Simulation summary

Formula	Space group	System	Functional	Result
CoNi2	-	(001) film, about 10 Å thick, with Ru for the outermost Ni	HSE	density of states within about 0.2 eV of the Fermi energy 0.330 states/eV per atom; electron spin polarization in an energy window around E_F -22.45 %; largest atomic spin magnetic moment 2.371 μB
MgCd2Se3	Cm	neutral Mg interstitial, 24-atom cell	r²SCAN	displacement d_max of the most displaced host atom 1.396 angstrom
cubic TlFrCl3	Fm-3m	(110) slab, 7.8 Å thick	HSE	calculated VBM–CBM gap 3.04 eV
orthorhombic Rb2SSe2	Cmc21	-	GGA-PBEsol	V/N 31.9 Å³/atom